Calculated properties

According to PBEsol, MgHf2Pd3 (#123) has a density of states within about 0.2 eV of the Fermi level of 0.735 states/eV per atom, a Drude plasma energy (mean over directions) of 5.220 eV, a Drude plasma energy (in the basal plane) of 5.735 eV, a Drude plasma energy (along c) of 3.994 eV, a resistivity times mean free path, ρλ (mean over directions) of 10.19 10⁻¹⁶ Ω m² and a resistivity times mean free path, ρλ (in the basal plane) of 8.458 10⁻¹⁶ Ω m².
At the rev-vdW-DF2 level, HfNi6Ge (#187) shows a density of states within about 0.2 eV of the Fermi level of 0.487 states/eV per atom.
At the mBEEF level, InSnSb2 (#65) (at the lattice parameters of AuSnSb2) shows a density of states within about 0.2 eV of the Fermi level of 0.518 states/eV per atom.
According to r2SCAN, TaTiCN (Pmn21) has a density of states within about 0.2 eV of the Fermi level of 0.258 states/eV per atom.